First-principles data

With HISS, we obtain for monoclinic ordered SrSb<sub>0.5</sub>As<sub>2.5</sub> in Cm an energy of mixing from SrSb3 and SrAs3 in the C2/m structure of 8.782 meV/atom.